Computed values

LAK with a full core hole on r2SCAN geometries predicts that an O atom (neighbours Ga at 1.84 Å (which has 4 O), Zn at 1.98 Å (4 O), In at 2.11 Å (5 O); 3.14 Å from the defect) at an O vacancy (charge +2; the missing O was bonded to 2 In and 1 Ga; nearest metals In at 2.2 Å, Ga at 2.3 Å, Zn at 2.8 Å and In at 3.3 Å) in amorphous InGaZnO₄ with a low mass density of 4.75 g cm⁻³ (1 eV broadening, energy scale calibrated to ZnO's measured peak) (remark: such values missed their lab check; a learned potential made the glass; includes a lasting rearrangement of the glass) has an O K-edge absorption threshold (taken at a cross-section of 0.25 Mb) of 531.79 eV, a spectral centroid E_c of the oxygen K-edge absorption in the range 528 to 548 eV of 538.23 eV, an O K-edge XANES peak energy (peak 1 of 3) of 533.5 eV, an O K-edge XAS peak position (peak 2 of 3) of 535.6 eV and an energy of the 3rd of 3 peaks in the O K-edge XAS spectrum of 538.3 eV.